Relaxed structures from a DFT study of Cu on Al's site at the As core of the 90° Shockley partial in AlAs (F-43m)

They can include metastable forms and reference structures, such as a clean host or a free molecule. Learned potentials proposed many of the starting structures, and made any amorphous part.

The defect in the dipole's cell (Al287As288Cu, charge +1, net moment 1 μB), relaxed in r2SCAN:
576
Lattice="19.6482 -19.728 0.0167 22.0094 19.728 -0.0284 0 0 16.0645" pbc="T T T"
Al 22.734 -16.022 0.018
As 15.688 -13.559 0.009
As 22.634 -13.562 0.009
Al 18.01 -12.738 0.01
As 10.99 -10.276 0.021
As 17.98 -10.272 0.005
Al 20.302 -9.454 0.004
As 20.339 -6.989 0.001
As 27.227 -6.998 0.001
Al 22.659 -6.161 0
Al 29.537 -6.207 0.021
Al 8.617 -6.134 0.016
As 29.594 -3.751 0.02
As 36.266 -3.78 0
As 8.534 -3.665 0.018
Al 3.817 -2.869 0.014
Al 1.109 0.416 0.019
As 35.485 2.843 0.008
As 21.196 2.875 -0.008
Al 23.537 3.71 -0.006
Al 16.681 3.757 -0.005
As 30.662 6.089 0.039
As 16.742 6.197 0.004
As 23.64 6.169 -0.002
Al 19.049 7.004 -0.002
Al 25.977 6.977 0.008
Al 32.992 6.958 0.005
As 12.156 9.44 -0.008
As 26.005 9.446 0
As 19.064 9.454 0.006
Al 14.456 10.243 0.03
Al 21.369 10.282 -0.004
Al 28.334 10.268 0.013
As 21.324 12.742 -0.007
As 28.307 12.741 -0.005
Al 16.715 13.503 0
Al 23.633 13.563 -0.011
As 23.517 16.023 -0.022
Al 18.876 16.836 -0.02
As 3.455 -0.42 0.081
Al 7.99 0.431 0.064
Al 30.689 3.587 0.133
As 14.423 12.686 0.08
Al 31.889 -2.938 0.241
Al 14.071 0.639 0.161
As 32.377 -0.502 0.759
Al 11.524 0.647 1.526
As 34.719 -0.583 1.741
As 12.252 -3.606 1.869
Al 24.382 0.42 1.935
As 10.964 2.983 1.937
As 16.985 -16.845 2.013
Al 19.294 -16.019 2.021
As 19.177 -13.561 2.017
As 26.066 -13.52 1.995
Al 14.486 -12.764 2.019
Al 21.485 -12.74 2.017
As 14.482 -10.281 2.013
As 21.45 -10.281 2.011
As 28.337 -10.263 1.998
Al 16.815 -9.455 2.015
Al 23.753 -9.451 2.011
Al 30.65 -9.502 2.011
Al 9.827 -9.421 2.033
As 30.64 -7.074 2.018
As 16.858 -6.982 2.016
As 23.78 -6.998 2.007
As 9.838 -6.923 2.022
Al 19.196 -6.167 2.01
Al 26.089 -6.191 2.006
Al 12.187 -6.098 1.956
As 5.04 -3.674 2.028
As 19.329 -3.702 2.011
As 26.171 -3.742 1.998
Al 35.114 -3.008 2.013
Al 14.678 -2.855 1.976
Al 21.672 -2.863 2
Al 28.47 -2.936 2.014
As 28.923 -0.541 1.952
As 15.189 -0.426 2.043
As 22.018 -0.413 1.98
Al 17.509 0.425 2
Al 39.323 0.43 1.975
As 4.234 2.868 2.004
As 17.756 2.876 2.001
As 24.702 2.871 1.989
Al 34.189 3.593 2.018
Al 20.074 3.71 2.001
Al 27.087 3.656 2.003
Al 6.485 3.765 1.973
Al 13.237 3.831 1.999
As 27.15 6.132 2.007
As 34.166 6.092 2
As 20.177 6.166 2.006
As 13.295 6.252 2.006
Al 29.501 6.935 2.05
Al 8.706 7.031 1.959
Al 15.608 7.008 2.014
Al 22.493 6.999 2.005
As 15.612 9.446 2.031
As 29.517 9.429 2.02
As 22.524 9.461 2.005
Al 17.91 10.266 2.014
Al 24.845 10.284 2.006
As 17.866 12.717 2.015
As 24.815 12.751 2
Al 20.157 13.553 2.001
Al 27.136 13.585 2.004
As 20.038 16.011 1.987
Al 22.326 16.849 1.985
As 22.003 19.304 1.993
Al 32.92 -6.257 2.122
Al 7.362 -2.8 2.059
Al 4.66 0.425 2.059
As 31.85 2.697 2.137
As 7.059 -0.345 2.183
As 32.854 -3.821 2.272
Cu 31.058 0.413 2.494
As 11.818 -0.421 3.733
Al 11.179 -2.81 3.933
As 38.111 -0.419 3.922
Al 27.754 0.373 3.876
Al 35.717 0.417 3.87
As 20.453 -16.855 4.027
Al 22.748 -16.025 4.033
As 15.684 -13.57 4.022
As 22.634 -13.57 4.025
Al 18.006 -12.746 4.023
Al 24.925 -12.736 4.019
As 10.991 -10.288 4.033
As 17.982 -10.281 4.019
As 24.885 -10.288 4.017
Al 20.302 -9.46 4.019
Al 27.186 -9.483 4.01
Al 13.316 -9.423 4.014
As 20.341 -6.997 4.015
As 27.185 -7.049 4.016
As 13.339 -6.927 3.994
Al 29.5 -6.318 4.027
Al 22.658 -6.164 4.013
Al 15.696 -6.139 4.019
Al 8.681 -6.034 4.034
As 29.481 -3.907 4.009
As 36.269 -3.755 4.035
As 15.798 -3.661 4.023
As 22.781 -3.705 4.008
As 8.709 -3.509 4.04
Al 3.8 -2.876 4.027
Al 18.185 -2.865 4.014
Al 25.102 -2.876 4.002
As 3.48 -0.419 4.033
As 18.542 -0.415 4.044
As 25.416 -0.428 3.969
Al 1.143 0.42 4.006
Al 14.088 0.431 4.042
Al 20.906 0.423 4.007
As 28.237 2.809 4.024
As 14.331 2.885 3.974
As 21.202 2.874 4.006
As 35.463 2.862 4.002
As 7.561 3.013 4.007
Al 16.634 3.71 4.006
Al 23.545 3.704 3.997
Al 37.797 3.693 3.988
Al 9.841 3.822 3.977
As 16.724 6.161 4.018
As 23.65 6.169 4.007
As 9.856 6.254 3.962
Al 32.989 6.941 4.012
Al 12.152 7.042 4.008
Al 19.033 6.984 4.012
Al 25.987 6.987 4.008
As 19.056 9.438 4.016
As 12.15 9.47 4.016
As 26.025 9.463 4.01
Al 14.462 10.235 4.043
Al 21.361 10.273 4.013
Al 28.357 10.302 4.018
As 21.319 12.732 4.008
As 28.36 12.795 4.007
Al 16.715 13.519 4.027
Al 23.626 13.557 4.005
As 23.505 16.017 3.994
Al 18.871 16.858 3.983
Al 30.672 3.543 4.107
As 30.66 6.06 4.067
As 14.439 12.668 4.082
Al 31.664 -2.947 4.275
Al 8.043 0.619 4.284
As 31.125 -0.538 4.777
Al 10.366 0.642 5.378
As 28.86 -0.626 5.812
As 34.793 -0.474 5.921
Al 39.303 0.418 5.935
As 10.977 2.96 5.941
As 16.967 -16.854 6.026
Al 19.284 -16.029 6.033
As 19.17 -13.569 6.033
As 26.065 -13.519 6.043
Al 14.513 -12.735 6.029
Al 21.479 -12.747 6.033
As 14.493 -10.261 6.019
As 21.444 -10.287 6.029
As 28.338 -10.265 6.02
Al 23.748 -9.458 6.022
Al 30.647 -9.487 6.044
Al 9.828 -9.425 6.039
Al 16.825 -9.449 6.024
As 16.866 -6.981 6.016
As 23.771 -7.006 6.024
As 9.84 -6.925 6.038
Al 19.202 -6.167 6.02
Al 26.08 -6.21 6.024
Al 12.186 -6.093 6.02
As 26.147 -3.764 6.023
As 5.014 -3.706 6.026
As 19.333 -3.705 6.013
As 12.247 -3.596 6.021
Al 28.458 -3.036 6.009
Al 21.675 -2.867 6.015
Al 35.113 -2.932 6.031
Al 7.324 -2.826 6.035
As 22.018 -0.417 6.012
Al 24.355 0.433 5.988
As 4.226 2.873 6.034
As 17.739 2.87 6.017
As 24.683 2.881 6.012
Al 20.067 3.702 6.013
Al 27.051 3.684 5.998
Al 34.278 3.683 6.045
Al 6.485 3.765 6.039
Al 13.25 3.769 5.965
As 13.292 6.206 6.001
As 20.172 6.16 6.019
As 27.138 6.152 6.022
As 34.2 6.152 6.021
Al 8.71 7.025 5.985
Al 15.598 6.996 6.024
Al 22.492 6.989 6.015
Al 29.487 6.954 6.046
As 15.608 9.437 6.047
As 29.513 9.442 6.029
As 22.52 9.451 6.019
Al 17.91 10.252 6.024
Al 24.841 10.271 6.017
As 17.874 12.7 6.022
As 24.805 12.735 6.011
Al 20.159 13.558 6.013
Al 27.124 13.562 6.01
As 20.037 16.019 5.993
Al 22.328 16.855 5.999
As 22.016 19.314 5.977
As 30.64 -7.056 6.053
Al 32.936 -6.271 6.104
Al 14.657 -2.836 6.054
As 6.803 -0.415 6.14
As 15.006 -0.377 6.147
Al 4.509 0.416 6.085
Al 17.402 0.426 6.056
As 32.89 -3.835 6.179
As 31.954 2.823 6.173
Al 32.554 0.425 6.481
As 10.352 -0.393 7.698
Al 10.86 -2.819 7.947
Al 27.928 0.411 7.909
Al 35.955 0.393 7.88
Al 9.872 3.798 7.947
As 20.442 -16.857 8.044
As 15.684 -13.564 8.042
As 22.635 -13.562 8.042
Al 18.008 -12.74 8.043
Al 24.918 -12.695 8.036
As 17.979 -10.274 8.038
As 24.897 -10.248 8.033
Al 20.301 -9.454 8.037
Al 13.323 -9.447 8.031
Al 27.205 -9.445 8.027
As 13.366 -6.968 8.008
As 20.339 -6.99 8.034
As 27.227 -6.996 8.034
Al 15.715 -6.166 8.029
Al 22.658 -6.16 8.032
Al 8.617 -6.135 8.047
As 36.272 -3.789 8.019
As 15.846 -3.7 8.024
As 22.785 -3.697 8.028
Al 3.816 -2.87 8.045
Al 18.211 -2.879 8.027
Al 25.111 -2.862 8.022
As 18.569 -0.431 8.018
As 25.537 -0.417 7.955
As 38.268 -0.433 7.976
Al 1.11 0.415 8.048
Al 20.9 0.425 8.008
As 35.482 2.829 8.039
As 7.636 2.888 8.022
As 21.196 2.876 8.022
As 28.242 2.852 8.002
As 14.356 3.034 8.016
Al 23.536 3.711 8.018
Al 37.803 3.701 8.018
Al 16.681 3.759 8.027
As 9.856 6.23 7.987
As 16.741 6.198 8.034
As 23.639 6.17 8.027
Al 12.159 7.007 8.011
Al 19.049 7.004 8.029
Al 25.976 6.979 8.031
Al 32.99 6.955 8.031
As 12.156 9.437 8.022
As 26.005 9.446 8.03
As 19.063 9.455 8.035
Al 21.368 10.282 8.027
Al 28.334 10.267 8.038
As 21.323 12.741 8.023
As 28.307 12.74 8.025
Al 16.719 13.495 8.027
Al 23.633 13.562 8.02
As 23.516 16.022 8.009
Al 18.881 16.832 8.008
Al 22.735 -16.022 8.05
As 10.989 -10.278 8.053
Al 29.538 -6.207 8.056
As 8.533 -3.665 8.05
As 29.603 -3.748 8.052
As 3.455 -0.421 8.112
Al 7.989 0.43 8.097
Al 30.641 3.622 8.118
As 30.652 6.107 8.066
Al 14.458 10.238 8.057
As 14.426 12.68 8.1
Al 14.072 0.639 8.193
Al 31.921 -3.008 8.257
As 32.482 -0.609 8.782
Al 11.524 0.647 9.557
As 34.784 -0.615 9.788
As 12.251 -3.605 9.901
As 16.987 -16.847 10.046
As 19.178 -13.56 10.049
As 26.066 -13.521 10.027
Al 21.486 -12.737 10.049
As 14.477 -10.289 10.045
As 21.452 -10.278 10.043
As 28.336 -10.266 10.03
Al 16.812 -9.46 10.047
Al 30.651 -9.51 10.042
Al 23.757 -9.445 10.043
As 30.643 -7.083 10.048
As 16.856 -6.986 10.048
As 23.787 -6.99 10.039
Al 19.194 -6.169 10.043
Al 26.097 -6.179 10.037
Al 12.187 -6.098 9.988
As 19.327 -3.703 10.044
As 26.192 -3.72 10.031
Al 14.678 -2.855 10.008
Al 21.67 -2.863 10.033
Al 28.502 -2.931 10.048
As 28.839 -0.473 9.974
As 22.01 -0.412 10.015
Al 17.51 0.426 10.032
Al 24.367 0.427 9.967
Al 39.329 0.429 10.003
As 4.234 2.867 10.036
As 17.757 2.877 10.033
As 24.693 2.876 10.023
As 10.965 2.983 9.969
Al 34.199 3.575 10.048
Al 20.076 3.711 10.033
Al 27.068 3.673 10.032
Al 6.485 3.764 10.005
Al 13.238 3.83 10.031
As 27.142 6.144 10.04
As 34.15 6.075 10.033
As 20.177 6.167 10.038
As 13.296 6.251 10.038
Al 8.706 7.029 9.991
Al 15.609 7.008 10.046
Al 22.494 6.998 10.037
As 22.524 9.46 10.037
Al 17.911 10.263 10.045
Al 24.845 10.282 10.038
As 17.867 12.714 10.046
As 24.814 12.749 10.032
Al 20.158 13.551 10.033
Al 27.136 13.583 10.035
As 20.039 16.008 10.018
Al 22.327 16.847 10.017
As 22.007 19.303 10.024
Al 19.297 -16.018 10.053
Al 14.479 -12.774 10.051
Al 9.827 -9.419 10.064
As 9.838 -6.921 10.054
As 5.039 -3.676 10.06
Al 35.148 -3.045 10.05
Al 7.361 -2.801 10.091
As 15.19 -0.426 10.075
Al 4.66 0.424 10.091
Al 29.49 6.951 10.077
As 15.611 9.446 10.063
As 29.514 9.44 10.051
Al 32.933 -6.296 10.156
As 7.058 -0.346 10.215
As 31.765 2.779 10.179
As 32.888 -3.865 10.297
Al 31.074 0.408 10.507
As 11.818 -0.421 11.764
Al 27.705 0.41 11.938
Al 35.744 0.415 11.919
As 24.885 -10.287 12.049
Al 27.185 -9.485 12.042
Al 13.317 -9.422 12.046
As 20.342 -6.996 12.046
As 27.184 -7.049 12.046
As 13.339 -6.927 12.025
Al 22.659 -6.163 12.045
As 29.489 -3.916 12.04
As 22.783 -3.703 12.039
Al 18.184 -2.865 12.046
Al 25.104 -2.877 12.036
Al 11.178 -2.81 11.965
As 25.395 -0.422 12.008
As 38.127 -0.423 11.954
Al 1.143 0.42 12.04
Al 20.904 0.425 12.044
As 14.331 2.886 12.006
As 21.202 2.876 12.04
As 35.46 2.857 12.036
As 7.562 3.012 12.039
Al 16.635 3.711 12.038
Al 23.544 3.707 12.037
Al 37.8 3.694 12.018
Al 9.841 3.82 12.009
As 23.649 6.171 12.042
As 9.856 6.252 11.995
Al 32.993 6.948 12.049
Al 12.152 7.039 12.041
Al 19.034 6.984 12.046
Al 25.986 6.988 12.049
As 19.055 9.438 12.05
As 12.151 9.467 12.049
As 26.024 9.464 12.045
Al 21.361 10.273 12.046
As 21.318 12.732 12.041
As 28.36 12.796 12.04
Al 23.626 13.556 12.038
As 23.505 16.016 12.027
Al 18.88 16.851 12.019
As 20.454 -16.856 12.059
Al 22.749 -16.025 12.065
As 15.682 -13.571 12.054
As 22.634 -13.57 12.056
Al 18.006 -12.746 12.055
Al 24.926 -12.736 12.051
As 10.991 -10.284 12.065
As 17.981 -10.281 12.051
Al 20.302 -9.459 12.05
Al 29.5 -6.331 12.055
Al 15.696 -6.139 12.051
Al 8.681 -6.033 12.066
As 36.281 -3.768 12.083
As 15.797 -3.661 12.055
As 8.708 -3.509 12.072
Al 3.8 -2.877 12.059
As 3.48 -0.42 12.066
As 18.541 -0.414 12.078
Al 14.088 0.431 12.074
As 28.217 2.835 12.065
As 30.649 6.106 12.109
As 16.724 6.162 12.051
Al 14.465 10.227 12.081
Al 28.356 10.304 12.054
As 14.444 12.658 12.128
Al 16.721 13.507 12.065
Al 30.631 3.622 12.179
Al 31.701 -3.036 12.302
Al 8.043 0.617 12.316
As 31.184 -0.62 12.828
Al 10.366 0.642 13.41
As 28.878 -0.621 13.818
As 16.866 -6.98 14.048
As 19.333 -3.704 14.045
Al 28.466 -3.04 14.041
Al 21.675 -2.866 14.048
As 34.808 -0.475 13.955
As 22.018 -0.417 14.048
Al 24.354 0.435 14.04
Al 39.304 0.419 13.975
As 17.739 2.871 14.05
As 10.977 2.96 13.973
Al 20.067 3.702 14.048
Al 13.249 3.769 13.998
As 13.292 6.205 14.034
Al 8.71 7.025 14.017
As 24.805 12.735 14.045
Al 20.159 13.557 14.048
Al 27.124 13.562 14.044
As 20.038 16.019 14.033
Al 22.329 16.855 14.034
As 22.016 19.314 14.012
As 16.968 -16.854 14.056
Al 19.285 -16.029 14.064
As 19.17 -13.568 14.065
As 26.065 -13.519 14.074
Al 14.515 -12.733 14.063
Al 21.48 -12.746 14.064
As 14.494 -10.26 14.051
As 21.445 -10.286 14.061
As 28.339 -10.265 14.051
Al 23.749 -9.457 14.055
Al 30.648 -9.488 14.076
Al 9.828 -9.422 14.074
Al 16.826 -9.448 14.057
As 30.641 -7.056 14.084
As 23.773 -7.004 14.055
As 9.84 -6.924 14.07
Al 32.938 -6.271 14.148
Al 19.202 -6.166 14.052
Al 26.082 -6.209 14.056
Al 12.186 -6.092 14.052
As 26.152 -3.761 14.052
As 5.014 -3.706 14.06
As 12.247 -3.595 14.053
Al 35.115 -2.935 14.071
Al 7.324 -2.826 14.067
Al 14.657 -2.835 14.087
Al 4.509 0.416 14.118
Al 17.401 0.427 14.089
As 4.226 2.873 14.066
As 24.684 2.882 14.052
Al 27.054 3.682 14.069
Al 34.28 3.69 14.08
Al 6.486 3.765 14.071
As 20.172 6.161 14.053
As 27.138 6.151 14.064
As 34.201 6.157 14.055
Al 15.598 6.994 14.059
Al 22.492 6.99 14.051
Al 29.484 6.963 14.104
As 15.609 9.435 14.087
As 29.512 9.449 14.069
As 22.52 9.451 14.052
Al 17.911 10.251 14.06
Al 24.841 10.271 14.053
As 17.875 12.699 14.064
As 32.892 -3.833 14.247
As 6.803 -0.415 14.173
As 15.005 -0.377 14.179
As 31.951 2.835 14.188
Al 32.591 0.455 14.521
As 10.352 -0.393 15.73
Al 35.945 0.404 15.929
As 13.366 -6.966 16.04
Al 10.86 -2.819 15.98
As 25.562 -0.423 15.986
As 38.26 -0.43 16.013
Al 20.899 0.425 16.044
Al 27.982 0.379 15.997
As 28.274 2.83 16.047
As 14.355 3.034 16.049
Al 37.804 3.704 16.047
Al 9.873 3.799 15.98
As 9.856 6.231 16.02
Al 12.159 7.009 16.044
As 20.441 -16.856 16.076
Al 24.918 -12.695 16.067
As 24.897 -10.249 16.065
Al 13.325 -9.445 16.064
Al 27.205 -9.446 16.058
Al 15.716 -6.165 16.061
As 15.847 -3.7 16.056
As 22.785 -3.698 16.058
Al 18.212 -2.879 16.059
Al 25.112 -2.864 16.056
As 18.568 -0.431 16.051
As 7.636 2.889 16.054
